Simulation summary

CaLaPd<sub>4</sub>Ge<sub>2</sub> (P-6m2) by PET-OMat-S (machine-learned potential) => formation energy -0.7 eV/atom
ZrVTe<sub>4</sub> (P2/m) by rVV10 => formation energy -0.5 eV/atom